Simulation summary

| formula | symmetry | case | method | remark | result |
|---|---|---|---|---|---|
| MgPb | Pmma | - | EAM (force field) | doubtful: it relaxed to a cell whose proportions differ from the given one's by over 8% | min. optical phonon freq. at Γ (imag. as negative) 39.35 cm-1 |
| orthorhombic ZnAg<sub>3</sub> | No. 65 | - | PET-OMat-S (machine-learned potential) | - | V/N 17.1 A^3/atom |
| monoclinic Bi<sub>2</sub>FeAlO<sub>6</sub> | No. 12 | - | AM05 | - | V/N 11.0 A^3/atom |
| tetragonal Cu<sub>2</sub>CdSiSe<sub>4</sub> | No. 82 | - | GGA-PBEsol | - | electron effective mass m* 0.06 mₑ |
| orthorhombic CoCu<sub>2</sub>Al<sub>3</sub> | No. 42 | at 5 GPa | GGA-PBE | - | V/N 13.2 A^3/atom |
| ZnSiO3 | R3c | - | PET-OMat-S (machine-learned potential) | - | C<sub>44</sub> 116.1 GPa; ν (Hill average) 0.254; polycrystalline longitudinal elastic wave velocity v<sub>l</sub> 8.725 km/s; transverse acoustic velocity v<sub>T</sub> in polycrystalline form 5.012 km/s; θ<sub>D</sub>^el 806.1 K |
| monoclinic Bi<sub>4</sub>SeS<sub>5</sub> | No. 11 | - | GGA-PBEsol | - | calculated minimum direct band gap 1.072 eV |
| orthorhombic HfZr<sub>3</sub>O<sub>8</sub> | No. 25 | under biaxial strain of +3% in the (010) plane | GGA-PBE | - | min. optical phonon freq. at Γ (imag. as negative) -92.43 cm-1 |
| RuPtGeSi | P4mm | - | GGA-PBE | - | formation energy from the elements -0.29 eV/atom |
| HgTiNSb | P3m1 | at 2 GPa | GGA-PBE | - | cell parameter a 4.166 Å; lattice constant c 6.117 Å; density 6.939 g cm⁻³; average nearest-neighbor distance 2.167 Å; shortest Sb nearest-neighbour distance 2.715 Å; maximum distance from Sb to its first-shell neighbors 3.303 Å |
| trigonal Al<sub>6</sub>N<sub>5</sub>P | No. 156 | under biaxial strain of +1% in the (0001) plane | GGA-PBEsol | - | V/N 11.9 A^3/atom |
| MoC2 | P6222 | - | PET-MAD-S 1.6 (machine-learned potential) | - | V/N 8.9 A^3/atom |